r2SCAN on HSE06 geometries predicts that substitutional N neighboring substitutional Au in silicon (Si) (charge +1, spin 1/2, about C1 symmetry, nucleus: Si with 3 Si at 2.33 to 2.36 Å and 1 Au at 2.42 Å, with the most spin) (remark: the isotropic part lacks core polarization) has an isotropic hyperfine interaction with the ²⁹Si nucleus of -67.9 MHz and a ²⁹Si anisotropic HFCC A_aniso (A∥ = A_iso + 2A_aniso) of -23.9 MHz. HSE06 hybrid DFT gives O replacing C in 3C-silicon carbide (space group F4̄3m) (3C polytype, charge +1, spin 1/2, about Td symmetry, nucleus: Si with 3 C at 1.84 Å and 1 O at 2.02 Å, with the most spin, mean of 4 alike) (remark: the cell is far too small for this state; the isotropic part lacks core polarization) an isotropic hyperfine interaction with the ²⁹Si nucleus of -9.06 MHz and a ²⁹Si anisotropic HFCC A_aniso (A∥ = A_iso + 2A_aniso) of -5.25 MHz.